Simulation summary

B4 ZnO, Na–Li complex (Na_Zn–Li_Zn), charge -1, spin 1/2, about C1 symmetry, nucleus: Zn with 4 O at 1.94 to 2.01 Å, 2.01 Å from the atom with the most spin
functional: HSE
remark: the isotropic part lacks core polarization
isotropic hyperfine coupling constant of ⁶⁷Zn: -17.7 MHz
axial component (A∥ − A_iso)/2 of the ⁶⁷Zn hyperfine tensor: 1.99 MHz